Calculated properties

diamond cubic Si (space group Fd-3m), Pd on Si's site, in the growth that favours it most, with chemical potentials relative to the elements of -1.02 eV for Pd and 0 eV for Si by r2SCAN with HSE06 band edges (remark: not checked against measurements) → formation energy at the VBM for charge state 0 2.24 eV, formation energy at the VBM for charge state -1 3.19 eV, formation energy at the VBM for charge state -2 4.58 eV, formation energy ΔE_f with the Fermi level at the center of the bandgap 2.24 eV
zinc-blende indium arsenide (space group No. 216), beryllium substituting for indium, in the growth that favours it most, with chemical potentials relative to the elements of -0.11 eV for Be and -0.42 eV for In by r2SCAN+rVV10 with HSE06 band edges (remark: not checked against measurements) → formation energy at the VBM for charge state -1 0.82 eV, formation energy ΔE_f with the Fermi level at the center of the bandgap 0.61 eV
hafnium oxide (HfO2) (space group No. 29), iridium substituting for hafnium, in the growth that favours it most, with chemical potentials relative to the elements of -0.66 eV for Ir and -9.15 eV for Hf by r2SCAN with HSE06 band edges (remark: not checked against measurements) → formation energy at the VBM for charge state -3 12.63 eV, formation energy ΔE_f with the Fermi level at the center of the bandgap 1.55 eV
cuprite (cuprous oxide), aluminum substituting for copper, in the growth that favours it most, with chemical potentials relative to the elements of -6.01 eV for Al and 0 eV for Cu by r2SCAN with HSE06 band edges (remark: not checked against measurements) → formation energy at the VBM for charge state +2 3.57 eV, formation energy at the VBM for charge state +1 4.06 eV, formation energy at the VBM for charge state 0 5.27 eV, formation energy ΔE_f with the Fermi level at the center of the bandgap 5.08 eV
cubic strontium titanate (space group No. 221), zirconium substituting for strontium, in the growth that favours it most, with chemical potentials relative to the elements of -1.88 eV for Zr and -2.26 eV for Sr by r2SCAN with HSE06 band edges (remark: not checked against measurements) → formation energy at the VBM for charge state +2 -5.41 eV, formation energy ΔE_f with the Fermi level at the center of the bandgap -2.08 eV
ordered inverse spinel zinc orthostannate (space group No. 91), boron substituting for zinc, on the 4a site with 6 O neighbours at a mean 2.13 Å, in the growth that favours it most, with chemical potentials relative to the elements of -2.44 eV for B and -0.48 eV for Zn by r2SCAN with HSE06 band edges + a hydrogenic model with r2SCAN's band mass (remark: not checked against measurements) → formation energy at the VBM for charge state 0 1.99 eV
GaAl7N8 (space group No. 8), tungsten interstitial defect, an ordered alloy, in the growth that favours it most, with chemical potentials relative to the elements of 0 eV for W by r2SCAN with HSE06 band edges (remark: a lower state may be missing; an unsure finite-size correction; not checked against measurements) → formation energy at the VBM for charge state +6 1.54 eV, formation energy at the VBM for charge state +5 1.24 eV, formation energy at the VBM for charge state +4 1.47 eV, formation energy at the VBM for charge state +3 2.78 eV
InAl7N8 (space group No. 8), iron substituting for indium, an ordered alloy, with chemical potentials relative to the elements of -0.05 eV for Fe and 0 eV for In by r2SCAN with HSE06 band edges (remark: the defect may not keep this charge in a larger cell; not checked against measurements) → formation energy at the VBM for charge state +3 -1.40 eV